[ωB97M-V//ωB97X-D3(BJ)] gaseous Mo(NMe2), name: (dimethylamido)molybdenum: ground-state spin multiplicity = 6
[ωB97M-V//ωB97X-D3(BJ)] gaseous MoF(NH2)⁻, anion of: amidofluoromolybdenum (remark: a ground state's spin is unsure): ground-state spin multiplicity = 4
[ωB97M-V//ωB97X-D3(BJ)] gaseous MoCp(CO)3: ground-state spin multiplicity = 2
[ωB97M-V//ωB97X-D3(BJ)] gaseous Mo(PhEt)(CO), name: carbonyl(ethylbenzene)molybdenum: ground-state spin multiplicity = 1
[ωB97M-V//ωB97X-D3(BJ)] gaseous InMe(acac)⁻, anion of: (acetylacetonato)(methyl)indium: ground-state spin multiplicity = 1
[ωB97M-V//ωB97X-D3(BJ)] gaseous GaMeI⁻, anion of: iodo(methyl)gallium: ground-state spin multiplicity = 1
[ωB97M-V//ωB97X-D3(BJ)] gaseous RhOF2⁻, anion of: difluorooxorhodium: ground-state spin multiplicity = 3
[ωB97M-V//ωB97X-D3(BJ)] gaseous HfCp(OH), name: (cyclopentadienyl)(hydroxo)hafnium (remark: spin-contaminated): ground-state spin multiplicity = 1
[ωB97M-V//ωB97X-D3(BJ)] gaseous Ir(SiCl2F)F5 (remark: a species has a lower, rearranged form): ground-state spin multiplicity = 4
[ωB97M-V//ωB97X-D3(BJ)] gaseous Ir(C2H4), name: (ethylene)iridium: ground-state spin multiplicity = 2
[ωB97M-V//ωB97X-D3(BJ)] gaseous Cu(PMe3)⁺, cation of: (trimethylphosphine)copper: ground-state spin multiplicity = 1
[ωB97M-V//PBE0-D3(BJ)] gaseous Pt(CH3)2(cod), cod: 1,5-cyclooctadiene: ground-state spin multiplicity = 1
[ωB97M-V//PBE0-D3(BJ)] gaseous TeCl (remark: spin-orbit coupling is treated only roughly): ground-state spin multiplicity = 2
[ωB97M-V//ωB97X-D3(BJ)] gaseous RuOI2⁻, anion of: diiodooxoruthenium: ground-state spin multiplicity = 2
[ωB97M-V//ωB97X-D3(BJ)] gaseous Rh(thd)⁺, cation of: (2,2,6,6-tetramethyl-3,5-heptanedionato)rhodium: ground-state spin multiplicity = 2
[ωB97M-V//ωB97X-D3(BJ)] gaseous Zr(OH), name: hydroxozirconium: ground-state spin multiplicity = 2